compound, space group, functional, ε′(633 nm), imaginary dielectric function ε2(633 nm)
Sr3Mg2Ga4, C2/m, r²SCAN, 0.69, 21
TiTaMnRu, P4mm, r²SCAN, 22, 33
Ti2Ni2SnSb, R3m, r²SCAN, 20, 20
BaAuSb, P-6m2, r²SCAN+rVV10, 14, 26